Calculated properties

DFT (PBEsol) run on zirconium titanium nitride ZrTi2N3 (I4/mmm, No. 139), (110) surface, t_film = 8.7 Å finished: average nearest-neighbour interatomic distance = 2.050 Å, film thickness t from the outermost nuclear positions = 6.746 Å, shortest nearest-neighbor distance = 1.965 Å